r2SCAN predicts that the nitrogen–silicon complex (N_O–Si_Hf) in ordered Hf0.5Zr0.5O2 (space group Pc) (polar orthorhombic phase, Hf and Zr in alternate (001) planes, charge -1, on the O site with 2 Hf at 2.12 to 2.24 Å and 2 Zr at 2.15 to 2.26 Å) (remark: such values missed their lab check) has an initial-state O 1s binding-energy shift from the perfect crystal (one atom 2.0 Å from the defect's centre, the lower in value of 2 sorts there) of 0.44 eV, an initial-state O 1s binding-energy shift from the perfect crystal (one atom 2.0 Å from the defect's centre, the higher in value of 2 sorts there) of 0.57 eV, an initial-state O 1s binding-energy shift from the perfect crystal (one atom 2.3 Å from the defect's centre) of 0.82 eV, an initial-state O 1s binding-energy shift from the perfect crystal (one atom 2.5 Å from the defect's centre) of -0.63 eV, an initial-state O 1s binding-energy shift from the perfect crystal (one atom 2.6 Å from the defect's centre) of -0.65 eV and an initial-state O 1s binding-energy shift from the perfect crystal (one atom 3.2 Å from the defect's centre, the lower in value of 2 sorts there) of -0.82 eV.